DFT results

rev-vdW-DF2 run on H(ads) on Ir(111) with an existing CO coverage of 5.8 nm⁻², 1.03 nm² cell finished: shortest bond from adsorbate H to surface Ir = 1.60 Å